Simulation summary

With r²SCAN+rVV10, we obtain for a (110) slab of CuGaTe₂ (copper gallium telluride) [No. 33] a γ_surf of 0.50 J/m2.
Calculations on Mo₃V₂Li₂S₁₀ [No. 63] with r2SCAN meta-GGA yield a crystallographic density Dx of 4.10 g/cc, a decomposition energy ΔEd (compound minus competing phases) of 13 meV/atom and an atomization energy per atom of 4.61 eV atom⁻¹.
Calculations on a (100) slab of luzonite-type Ga₃InAs₄ with r2SCAN meta-GGA yield a γ_surf of 0.83 J/m2.
With r2SCAN meta-GGA, we obtain for Al₂Ti₆C₅ [No. 166] a total magnetic moment per atom of 0.00 μB/atom.
Calculations on Al₄O₃N₂ [No. 9] with r2SCAN meta-GGA yield a theoretical Eg of 4.10 eV.
With the study of adsorption in HSE06+D4 (starting from r²SCAN+rVV10's structures), we obtain for a (001) slab of GaCuSiTe₂Se₂ [No. 5] (slab: large) a ΔE_ads(CO) at the HSE06-D4 level of -0.83 eV.
Calculations on KCuSc2Se4 [Cmcm] with the study of doping limits (r²SCAN, against HSE06's band edges) yield a p-type doping limit relative to the valence band maximum of -0.31 eV and an n-type doping limit below the conduction band minimum of 0.60 eV.
Calculations on Y₂O₂(CN₂) (yttrium oxycyanamide) [No. 164] with DD-r²SCANH with spin-orbit coupling yield a difference between the lowest direct and fundamental band gaps (E_dir − Eg) in DD-r2SCANH of 0.00 eV.
Calculations on Sr₃BaTe₂Se₂ [No. 166] with r2SCAN meta-GGA yield a theoretical Eg of 2.06 eV.
With r2SCAN meta-GGA, we obtain for Rh₅TcY₂B₂ [No. 139] a total magnetic moment per atom of 0.20 μB/atom.
With r2SCAN meta-GGA, we obtain for Ba7MgIr8F48 [P-1] (remark: the magnetic order is undecided) a site magnetic moment (max.) of 0.51 Bohr magnetons, a magnetization of 0.10 T and an energy of the lowest non-ferromagnetic order relative to the ferromagnetic state of 0.0 meV per magnetic atom.
With r2SCAN meta-GGA, we obtain for Zr3Fe5Al [P63/mcm] a mean formation energy of a set of vacancies of 2.85 eV.